CaScAu4, (110) film, about 10 Å thick, with Pd for the outermost Au | vdW-DF | WF 3.07 eV
InTi4SiC2(11-20) surface [P-6m2], 4.6 Å thick layer | vdW-DF2 | WF 3.99 eV
ZrCd3 [Pm-3m], (111) surface, 10.0 Å film | LDA | WF 4.20 eV
Ti$_{4}$CoGe$_{3}$ [#140], (101) slab, d$_{slab}$ = 11.0 Å | PBEsol | WF 4.12 eV
ZrW$_{2}$MoN$_{2}$ [#99], (110) slab, d$_{slab}$ = 8.5 Å | HSE06 | WF 3.94 eV
Fe2Co2Al [R-3m], (0001) surface, 8.3 Å film | PBEsol | WF 4.25 eV
IrCo$_{2}$ [#187], (11$\bar{2}$0) slab, d$_{slab}$ = 7.8 Å | HSE06 (remark: not the ground state) | WF 4.31 eV
SrSnS2F [P4/nmm], (100) surface, 5.8 Å film | r²SCAN+SOC | WF 4.95 eV